Computed values

DFT-HSE06 gives Si-site Na in Si$_2$CN$_4$ (silicon carbodiimide nitride) [Aea2] a nearest-neighbour Na–N distance, charge state +3 of 2.44 Å, a Δr(Na) from the lattice site, q = +3 of 3.13 Å, a nearest-neighbour Na–N distance, charge state 0 of 2.40 Å, a Δr(Na) from the lattice site, q = 0 of 1.92 Å, a nearest-neighbour Na–N distance, charge state -1 of 2.33 Å and a Δr(Na) from the lattice site, q = -1 of 1.50 Å.